Calculated properties

[HISS] Mg_Ga near the a-Al2O3/a-InGa3Zn2O8 interface, 0.3 Å deep in the a-InGa3Zn2O8 layer measured from interface 1, bonded to 4 O (remark: one site in one model; shallow levels aren't counted): stable charge with the Fermi level at the VBM of amorphous InGa3Zn2O8 = 0.00 e, stable charge with the Fermi level at the CBM of amorphous InGa3Zn2O8 = -1 e
[HISS] O vacancy with added N near the amorphous HfO2/amorphous InGa3Zn2O8 interface, 2.0 Å deep in a-HfO2, measured from interface 1 (remark: one site in one model; shallow levels aren't counted; the defect moves or rebonds away from this site; includes a wider rearrangement of the stack; a more oxidized form may be more stable): stable charge with the Fermi level at the VBM of amorphous InGa3Zn2O8 = 5 e